Task: estimate the RPBE//rev-vdW-DF2 result for Ta(CH3O)5(NH)* → Ta(CH3O)5* + NH* on the N-terminated ε-TaN(10-11) surface (remark: a much lower path may exist).
Answer: barrier height from the adsorbed reactant to the transition state 1.85 eV

Q: What does rev-vdW-DF2 give for adsorbed TiO on N/Ti-terminated TiN(100)?
A: The d(Ti_ads–N_surf), shortest is 1.90 Å, the shortest bond between an Ti atom of the adsorbate and an Ti atom of the surface is 2.78 Å, the d(O_ads–Ti_surf), shortest is 2.00 Å and the length of the Ti–O bond in the adsorbed state is 1.73 Å.

Task: estimate the DFT (PBEsol) result for the band of the umbrella of CH3 bonded to Ga (2 modes per cell) at the reacting site after the step O-SiMe3* + GaMe3 → O-GaMe2* + SiMe4 (earlier: SiMe3(NMe2) binds at O-H and loses NMe2 as HNMe2) on α-cristobalite SiO2(101) with 4.9 single silanols per nm² (1.6 nm² cell) (remark: such values missed their lab check in r2SCAN+rVV10; the product may have lower forms).
Answer: harmonic freq. (intensity-weighted avg.) 1177 cm-1

Q: What does harmonic transition-state theory on RPBE//rev-vdW-DF2 give for the reaction SiH3N(CH3)2* → N(CH3)2* + SiH3* on Co/Si-terminated CoSi(100) precovered with 3.4 N(CH3)2 per nm² (periodic surface cell of 1.17 square nanometres) (remark: the layer rearranges into a higher form than its reference, and a lower one may exist; it may split as it lands; the barrier may be too high, as the path starts above the reactants' lowest state; may be too fast, as any rise to the separated fragments isn't counted; the reactant is unbound in this method, so this means little)?
A: The lg(k_fwd/s⁻¹) at 200 °C is -4.2, the lg(k_fwd/s⁻¹) at 300 °C is -1.2 and the lg(k_fwd/s⁻¹) at 400 °C is 0.8.

Q: What does HSE06 ΔSCF on r2SCAN+rVV10 geometries give for a surface O atom (bonded to 2 La, and to Al of the adsorbate; 0.1 Å below the adsorbate-free surface's top heavy atom; one of 2 alike) beside the adsorbed product of the step O-H* + O-AlMeCl* → (O)2AlCl* + CH4 (earlier: AlMe2Cl monomer binds at O-H and loses Me as CH4) on hexagonal La2O3(0001) hydroxylated to 10.0 OH groups/nm² (areal coverage of 0.83 per square nanometer) (remark: its lab check passed, but had no case like this; one of several forms of this termination; the surface is metastable, as it has a lower form; the substrate's O line converged slowly; the product may have lower forms; a little less sure, as it converged slowly)?
A: The ΔBE(O 1s) vs. the substrate peak is 0.43 eV.

Task: estimate the DD-r2SCAN result for the (Zn_Si + Si_i) complex in Si (spin magnetic moments of 0 and 1 μB in charge states +2 and +1, respectively) (remark: it has rearranged away from the named sites).
Answer: ΔQ in the one-dimensional configuration coordinate diagram (+2/+1) 0.28 amu^½ Å and max. atomic displacement, +2/+1 0.01 Å

Task: estimate the ωB97M(2) with measured sublimation enthalpies result for the reaction Co(tmeda)Cl2(g) + SiH4(g) → Co(s) + CH3N(CH3)CHCHN(CH3)CH3(g) + SiCl2(g) + 3 H2(g) (tmeda: tetramethylethylenediamine) (remark: the same calculation in ωB97M-V missed its lab check).
Answer: enthalpy of reaction at 298 K 2.58 eV

Q: What does HSE06 hybrid DFT give for V_As near the Al2O3/In0.5Ga0.5As(110) interface (In0.5Ga0.5As side of interface 1 (upper (110) face, against Al2O3), 3.1 Å deep, coordinated by 2 Ga + 2 In) (remark: one site in one model)?
A: The net spin moment of the cell at charge +3 is 0.00 μ_B and the shortest Ga-In internuclear distance across the vacancy with the defect in charge state +3 is 2.92 Å.

Q: What does r2SCAN-D4//ωB97X-D3(BJ) give for the gas-phase TiI4 + Ga(CH3)3 ligand-exchange product complex before dissociation into Ti(CH3)I3 and Ga(CH3)2I (calculated as a singlet) (remark: not checked against measurements)?
A: The enthalpy relative to the separated reactants at 298 K is -25.4 kJ/mol.

Q: What does HSE06 hybrid DFT give for Al_Ti in rutile TiO2 (spin magnetic moments of 2 and 1 μB in charge states +1 and 0, respectively) (remark: depends on the cell's size; such values missed their lab check)?
A: The effective vibrational energy ħΩ of the charge +1 state along the +1/0 configuration coordinate is 24 meV, the structural relaxation energy of the q = 0 state from the atomic positions of the q = +1 state is 1.41 eV, the Huang–Rhys factor in charge state 0, starting from the geometry of charge state +1 is 45 and the effective vibrational energy ħΩ of the charge 0 state along the +1/0 configuration coordinate is 27 meV.

Task: estimate the rev-vdW-DF2 result for the reaction Si3H8* → SiH3SiH2SiH2* + H* on Si-terminated tetragonal MoSi2(112) precovered with 14.5 F per nm² (1.24 nm² cell) (remark: the layer has a lower arrangement that the search missed; the barrier may be far too high, as the path may not begin at the reactant's lowest pose; the surface itself rearranges; counts from the reactant's rearranged layer; the top may be too high, as its layer is in a higher form than the reactant's; may include a further rebuilding of the surface).
Answer: silicon-hydrogen distance in the activated complex (bond being broken) 1.65 Å, TS imaginary mode frequency with a frozen slab (absolute value) 103 cm-1, Q_ads^TS (Bader, net) 0.17 e and ZPE(TS) − ZPE(reactant state) -0.02 eV

Task: estimate the PBEsol on HSE06 geometries result for vanadium (V, which isn't a vacancy) on Si's site next to interstitial F in 4H-SiC (space group P63mc) (4H polytype, charge -1, spin 1/2, on the hexagonal site of Si, about Cs symmetry, nucleus: F with 2 Si at 1.87 to 1.88 Å and 1 V at 1.89 Å, part of the defect, 1.89 Å from the atom with the most spin) (remark: a mean over unlike nuclei or directions; in a test radical the isotropic part was over 25% off the all-electron value).
Answer: ¹⁹F isotropic hfc constant -2.02 MHz and anisotropic hf coupling A_aniso of ¹⁹F (A∥ = A_iso + 2A_aniso) 7.93 MHz

Q: What does optB88-vdW//rev-vdW-DF2 give for the reaction Hf(NH2)Cp2Cl* → Hf(HCl)Cp2(NH)* on Hf/N-terminated HfN(100) (remark: the same calculation in rev-vdW-DF2 missed its lab check; the barrier may be far too high, as the path may not begin at the reactant's lowest pose; the path's real top is probably higher; probably too high; only an estimate, as no saddle converged; a reactant or product has no intact minimum)?
A: The barrier height from the adsorbed reactant to the transition state is 4.09 eV.

Task: estimate the rev-vdW-DF2 result for an ordered monolayer of the phosphonic acid C12H11O3P (R-PO(OH)2 → RPO3H* + H*, R = biphenyl-4-yl, H* on a surface anion) on bare GaN(10-10) (3.04 molecules per nm², 1 per cell) (remark: protons moved, so the layer isn't quite the equation's product).
Answer: average number of bonds to the surface 2 per molecule and average adsorbate–substrate bond length d(O–Ga) 1.84 Å

Task: estimate the HSE06 on r2SCAN geometries result for a Ga atom (bonded to 4 O; 2.50 Å from the defect) at an O vacancy (charge +2; the missing O was bonded to 3 Ga; nearest metals Ga at 2.0 Å, Ga at 2.5 Å, Ga at 3.1 Å, Ga at 3.5 Å and Ga at 3.5 Å) in amorphous oxide of Ga and Zn in the atomic ratio 2:1 (remark: such values missed their lab check; a learned potential made the glass).
Answer: C_Q(⁷¹Ga) 17.4 MHz

Task: estimate the rev-vdW-DF2 result for atomic F adsorbed on Si-terminated MnP-type RhSi(011) (axes b < a < c) precovered with 15.2 Si per nm² (periodic surface cell of 1.58 square nanometres).
Answer: net adsorbate charge (Bader partitioning of the electron density) -0.87 e, work function shift upon adsorption 0.17 eV and top harmonic vibrational frequency of the adsorbed species 612 cm-1